{"formula": "Ba2Pt3Ge3", "sg": "P63/mcm", "case": "(10-11)-oriented surface", "xc": "r2SCAN+rVV10", "remark": "may be polar", "γ_surf [J/m2]": 0.56}
{"formula": "WNiB", "sg": "Pnma", "case": "(112)-oriented surface, spin-restricted", "xc": "DFT-PBEsol", "vacuum work function [eV]": 5.04}
{"formula": "FeNi2Pt3", "sg": "Cmmm", "xc": "DFT-r2SCAN", "atomic volume [Å³/atom]": 13.4}
{"formula": "In3AlAs4", "sg": "P-43m", "xc": "r2SCAN+rVV10", "shear elastic modulus [GPa]": 32, "Young's modulus [GPa]": 82}
{"formula": "silver (Ag)", "sg": "Im-3m", "lab value": "Ag (Fm-3m): density 10.5 g/cm³ (pure); Ag (fcc, Fm-3m): cohesive energy 284.6 kJ/mol", "xc": "DFT-r2SCAN", "theoretical density [g/cm3]": 10.29, "atomisation energy per atom [eV/atom]": 2.84, "DOS at the Fermi level [per eV per atom]": 0.271}
{"formula": "Fe2Au", "sg": "I4/mmm", "xc": "DFT-r2SCAN", "atomic volume [Å³/atom]": 13.9}
{"formula": "Gd2HfO5", "sg": "Cmcm", "case": "neutral Hf vacancy, Hf-rich", "xc": "DFT-r2SCAN", "E_f [eV]": 15.66}
{"formula": "Li24CuZn7P4", "sg": "P3m1", "case": "(02-21)-oriented surface", "xc": "DFT-r2SCAN", "γ_surf [J/m2]": 0.65}
{"formula": "K3Ba70(BO3)24P23", "sg": "P-3m1", "xc": "DFT-r2SCAN", "magnetic moment [μ_B/atom]": 0.00}
{"formula": "Rb2K2OCl2", "sg": "I4/mmm", "xc": "r2SCAN+rVV10", "computed energy band gap [eV]": 1.16}
{"formula": "Hg2GaBi", "sg": "I-42d", "xc": "r2SCAN+rVV10", "magnetic moment [μ_B/atom]": 0.00}
{"formula": "AuAl", "sg": "Pnma", "case": "(210)-oriented surface", "xc": "DFT-r2SCAN", "γ_surf [J/m2]": 1.09}
{"formula": "Ba3Ir4Zn4", "sg": "I-43m", "xc": "DFT-r2SCAN", "mean E_vac for a set of vacancies [eV]": 1.74}
{"formula": "Y23Ir20", "sg": "P-3m1", "xc": "DFT-r2SCAN", "bulk modulus B [GPa]": 115}
{"formula": "Ti2Au2C", "sg": "R-3m", "xc": "DFT-r2SCAN", "magnetic moment [μ_B/atom]": 0.00}
{"formula": "MgZn3O4", "sg": "Pmn21", "xc": "r2SCAN+rVV10", "bulk modulus B [GPa]": 146}